Computed values

La$_{2}$Ru$_{3}$CoGa$_{4}$ (#115) | DFT-r2SCAN | unit-cell parameter a: 4.379 Å | length of lattice vector c: 9.603 Å | density: 8.284 g cm⁻³ | mean nearest-neighbour distance: 2.603 Å
HfFe$_{6}$Ir (#123) | DFT-r2SCAN | formation energy per atom: -0.08 eV per atom
In$_{4}$Ga$_{2}$Te$_{3}$Se$_{3}$ (#156) | MACE-MPA-0+D3(BJ) (machine-learned potential) | mean atomic volume: 30.5 Å3/atom
CoPtNi$_{2}$Si$_{4}$ (#6), +2% strain along the [100] axis, no transverse cell relaxation | DFT-PBEsol | DOS near E$_{F}$ (about ±0.2 eV): 0.283 states/eV per atom | σ (uniaxial, tension positive): 5.693 GPa
SrCd$_{5}$Bi$_{4}$ (#164), under uniaxial strain of +0.5% in the [11-20] direction | SOGGA | DOS near E$_{F}$ (about ±0.2 eV): 0.275 states/eV per atom
Cu$_{2}$Pd$_{2}$In$_{3}$Sn (#25) | MACE-MPA-0 (machine-learned potential) (remark: without LO-TO splitting) | ω$_{max}$(Γ): 164 1/cm
Sc$_{2}$NiC$_{4}$ (#72) | DFT-PBEsol | mean atomic volume: 10.9 Å3/atom
TlVF8 (Amm2), +2% uniaxial strain along [001], other dimensions held | DFT-PBEsol | strain energy: 0.447 meV atom⁻¹ | σ (uniaxial, tension positive): 1.419 GPa
GeH$_{3}$Cl (#36), under 3 GPa pressure | HSE06+D3 (remark: doubtful) | harmonic average of the effective mass of holes over crystal directions: 1.036 m_e
VNi (P4/mmm) | MEAM (force field) (remark: without LO-TO splitting) | ω$_{max}$(Γ): 410 1/cm
Nb$_{2}$Mo$_{2}$CN$_{3}$ (#156), under uniaxial strain of +1.2% in the [0001] direction | DFT-r2SCAN | DOS near E$_{F}$ (about ±0.2 eV): 0.345 states/eV per atom | strain energy: 2.517 meV atom⁻¹ | σ (uniaxial, tension positive): 6.805 GPa
Ag$_{2}$HgSiSe$_{3}$Te (#8), ε$_{biax}$ = +0.75% in the (010) plane | DFT-HSE06 | theoretical minimum direct band gap: 0.856 eV | strain energy: 0.680 meV atom⁻¹ | half-trace of the in-plane stress tensor (compression negative): 0.584 GPa
GdVO$_{3}$ (#221), constrained to the PrVO$_{3}$ lattice | DFT-PBEsol | DOS near E$_{F}$ (about ±0.2 eV): 1.331 states/eV per atom | electron spin polarization in an energy window around E$_{F}$: -70.65 %
ZrNbW$_{4}$Cr$_{2}$N$_{4}$ (#107), under uniaxial strain of -2.4% in the [001] direction | DFT-r2SCAN | DOS near E$_{F}$ (about ±0.4 eV): 0.340 states/eV per atom | strain energy: 10.87 meV atom⁻¹ | σ (uniaxial, tension positive): -12.54 GPa
In$_{2}$Ga$_{3}$P$_{4}$As (#8), under 2 GPa pressure | DFT-HSE06 | mean atomic volume: 22.2 Å3/atom
KReBr$_{6}$ (#148) | r2SCAN+SOC | magnetic moment per atom: 0.24 μ_B/atom